At the ωB97M-V/SMD//B3LYP-D4 with no outer waters level, aqueous [WO(H2PO4)(OH)2(H2O)2] (distorted octahedral, doublet, ligand bound by 1 phosphoryl O, protonated at phosphoryl O ×2; ligand, in any protonation state: phosphate) shows a spin population at the W center of 0.96.